DFT results

1. bare Si(100), with buckled dimers (p(2×2)), surface Si atom (bonded to 3 Si, and to Cl of the adsorbate; 0.3 Å below the adsorbate-free surface's top heavy atom) beside the adsorbed product of the step SiMe3Cl → SiMe3* + Cl*, coverage 0.85 per nm²: HSE06 ΔSCF on r²SCAN+rVV10 geometries (remark: its lab check passed, but had no case like this; the product may have lower forms) Si 2p3/2 binding energy (referenced to the vacuum level of the adsorbate-free surface, calibrated to one measured line) 105.12 eV, silicon 2p3/2 core-electron binding energy shift (ΔCEBE) from the same level in the substrate 0.82 eV
2. CH2CHC* fragmentation step giving CH2* + CHC* on a CoSi(100) slab with an Co/Si mixed termination: harmonic transition-state theory on optB88-vdW//rev-vdW-DF2 (remark: the same calculation in rev-vdW-DF2 missed its lab check on barriers) log10(k1/s⁻¹), forward step, T = 200 °C -2.4, log10(k1/s⁻¹), forward step, T = 300 °C 0.3, log10(k1/s⁻¹), forward step, T = 400 °C 2.2, common logarithm of the rate constant of the back reaction in s⁻¹ per site, at 300 °C and unit coverages 6.0
3. amorphous In-Zn oxide (In:Zn = 2:1), O atom (bonded to 3 In and 1 Zn; 3.90 Å from the defect) at an O vacancy holding two H (charge 0; as two H on metals; the missing O was bonded to 4 In; nearest metals In at 2.1 Å, In at 2.2 Å, In at 2.7 Å, In at 3.0 Å and In at 3.5 Å): HSE06 on r²SCAN geometries (remark: such values missed their lab check; a learned potential made the glass; the structure isn't a minimum in HSE06) C_Q(¹⁷O) -3.03 MHz
4. diffusion of the Ni vacancy along the Σ5 (310)[001] symmetric tilt grain boundary in CsCl-type NiAl: RPBE (remark: not checked against measurements) Em along [001] 1.11 eV, Em along [1-30] 2.06 eV, migration barrier along the easiest direction, referenced to bulk -1.27 eV, migration barrier in the easiest direction minus the bulk's, plus the segregation energy -1.32 eV
5. amorphous oxide with a metal composition of In:Ga:Zn = 2:3:1, Ga atom (with a share of the trapped electrons; neighbours O at 1.83, 1.88 and 1.94 Å; nearest metal Ga at 2.48 Å; 1.69 Å from the defect) at an O vacancy (charge 0; the missing O was bonded to 1 In and 2 Ga; nearest metals Ga at 1.4 Å, Ga at 1.7 Å, In at 2.3 Å, Ga at 3.5 Å and Zn at 3.6 Å): HSE06 on r²SCAN geometries (remark: such values missed their lab check; a learned potential made the glass) C_Q(⁷¹Ga) -21.9 MHz, electric-field-gradient (EFG) asymmetry η 0.49
6. GaBr3 adsorbed on bare Cu(111), coverage 1.14 per nm², intact: rev-vdW-DF2 (remark: at best metastable, as a reacted form is lower in r2SCAN+rVV10) shortest Ga(adsorbate)-Cu(surface) bond length 2.51 Å
7. thermal-mode ALD Ir on Ir(111) (precursor: IrCl3, co-reactant: CH3CH(CH3)OH), doses: 10 Pa for 2 s then 100 Pa for 10 s, with 5 s purges: a mean-field microkinetic model on RPBE//rev-vdW-DF2 (worse than guessing on published processes) (remark: this model missed its lab check; no growth of Ir; that may be false, as this functional puts deposition too far uphill) net number of Ir atoms deposited per unit area per cycle at 100 °C 0.00 atoms/nm²
8. Lu-doped In2O3 (Ia-3, 9.5×10²⁰ cm⁻³, 3.12% of In sites substituted), periodically repeated neutral dopants, site with 6 O neighbors and point symmetry 2, r2SCAN lattice constants of the pristine host, no SOC: TASK on r²SCAN geometries (remark: the same calculation in HSE06 missed its lab check; another form is close in energy, and other methods may prefer it) theoretical ΔEg on doping (host-like band edges) 0.096 eV
9. surface reaction CHCHC_ads → CHC_ads + CH_ads on Rh(111) with an O precoverage of 7.9 × 10¹⁴ atoms/cm², 1.01 nm² of surface per periodic cell: RPBE//rev-vdW-DF2 (remark: not checked against measurements; the layer rearranges into a higher form than its reference, and a lower one may exist; the search may have missed a lower arrangement of the layer) reaction energy with each species adsorbed separately 0.48 eV
10. beta-silicon nitride, Zn-on-Si substitution, charge -2, atom: Si with 4 N at 1.65 to 1.75 Å, 2.9 Å from the defect: r²SCAN ΔSCF (remark: such values missed their lab check; the frozen core may make Si's shifts 10 to 20% too large) Si 2p core-level binding energy shift from the defect-free crystal -1.47 eV, Si 2p initial-state CLS vs. defect-free bulk -1.47 eV, final-state relaxation contribution to the Si 2p BE shift from the perfect-lattice value 0.00 eV
11. gold (Au) in #225, freestanding NW (wire axis ∥ [111], D = 1.47 nm), 69 atoms in one repeat length: r2SCAN meta-GGA mean change in bond length after relaxation, relative to the as-cut structure -0.7 %, maximum wire width measured from nucleus to nucleus 13.3 Å
12. gaseous GaMe3(AsH3)⁺, doublet, cation of: (arsine)trimethylgallium: ωB97X-D3(BJ) highest Hirshfeld spin density on any one methyl ligand 0.76, Hirshfeld spin population on the arsine ligand 0.01